When the (010) surface plane of CoCl₂·H₂O (Pna2₁, orthorhombic) (top layer H, then O) is calculated with r2SCAN+U+rVV10, the outward relaxation of surface H atoms relative to the slab center is -0.36 Å. When the (111) surface plane of spinel MgRh₂O₄ (Fd-3m, cubic) (top layer a half layer of Rh, then Mg) is calculated with r²SCAN, the isotropic part of the surface stress tensor (positive for tension) is -0.6 N/m. We ran r2SCAN with HSE06 band edges on a Ti vacancy in Ti₃W(PO₄)₆ (R3, rhombohedral) (3a (0, 0, 0.22), allowed μi giving the lowest defect ΔHf) (remark: further charges may be stable) and found that its formation energy for EF in the middle of the band gap is 9.26 eV. When interstitial Ge in SnGeO4 (I41md) is calculated with DD-RSH-CAM (remark: further charges may be stable), the charge-state transition level (2+/4+) referenced to the VBM is 2.86 eV, the charge-state transition level (2+/4+) under the CBM is 1.50 eV, the charge-state transition level (+/2+) referenced to the VBM is 4.30 eV, the charge-state transition level (+/2+) under the CBM is 0.06 eV, the charge-state transition level (0/+) referenced to the VBM is 4.35 eV and the charge-state transition level (0/+) under the CBM is 0.01 eV.